Simulation summary

Calculations on a (110)-oriented Mn3Co5Ni2 surface (space group P4/mmm, No. 123) (3.4 Å film) with BEEF-vdW (remark: not the ground state) yield a work function φ of 4.64 eV.
With GGA-PBEsol, we obtain for substitutional lead on the tin site (Pb_Sn) in KSn2I5 (space group Fmmm, No. 69) (1 in 8) (remark: doubtful: the cells may differ in a second way, such as a distortion that only some of them made, so their differences needn't come from the stated change) a calculated max. energy gap near E_F of 1.517 eV and a calculated gap between the highest occupied and lowest unoccupied levels of 1.517 eV.
With r²SCAN, we obtain for the (110) surface of Cs2RbAsF6 (space group Fm-3m) (10.0 Å film) an ionisation energy of 5.22 eV.
Calculations on the (100) surface of BaInP (space group Pnma) (15.2 Å film) with SG4 yield a work function φ of 3.37 eV.